When a neutral missing gallium atom (12-fold site) in AgGa₄Al₃ (P-1) (32-atom cell) is calculated with HSE, the mean density of states in a window of roughly ±0.4 eV centred on EF is 0.344 states/eV per atom.